the rhombohedral HgZnSSe(11-20) surface (space group R3m) (thickness t = 8.1 Å) was studied in r2SCAN+D3(BJ), where its electron affinity (EA) equals 4.36 eV.
La3IrO7 (space group Cmcm) was studied in hybrid DFT (HSE06), where its largest local magnetic moment (spin contribution) equals 1.034 Bohr magnetons.